{"formula": "reaction Mo(cyclo[CCHCHCHCHCH])* → Mo* + cyclo[CCHCHCHCHCH]* on Mo(321) precovered with 7.2 C per nm²", "case": "surface cell area 1.11 nm²", "xc": "harmonic transition-state theory on optB88-vdW//rev-vdW-DF2", "remark": "the same calculation in rev-vdW-DF2 missed its lab check on clean surfaces' barriers; the surface itself rearranges; the layer rearranges into a higher form than its reference, and a lower one may exist; the barrier may be far too high, as the path may not begin at the reactant's lowest pose", "decadic logarithm of the forward rate coefficient in s⁻¹ at 200 °C": -0.6, "decadic logarithm of the forward rate coefficient in s⁻¹ at 300 °C": 2.0, "decadic logarithm of the forward rate coefficient in s⁻¹ at 400 °C": 3.8, "300 °C reverse rate constant per site at unit coverages, log10(k/s⁻¹)": 0.4}
{"formula": "reaction Ru(cod)* + O* → Ru* + cyclo[CH(O)CH2CH2CHCHCH2CH2CH]* on Ru(0001)", "case": "cod: 1,5-cyclooctadiene", "xc": "harmonic transition-state theory on rev-vdW-DF2", "remark": "this method missed its lab check on barriers; the saddle is only one stage's, and another may be higher; the barrier may be too low, as DFT didn't follow the whole path; DFT didn't follow the whole path", "log10 of the site-normalized forward rate constant in s⁻¹ at unit coverages, 200 °C": -15.3, "log10 of the site-normalized forward rate constant in s⁻¹ at unit coverages, 300 °C": -10.5, "log10 of the site-normalized forward rate constant in s⁻¹ at unit coverages, 400 °C": -7.1, "300 °C reverse rate constant per site at unit coverages, log10(k/s⁻¹)": -1.9}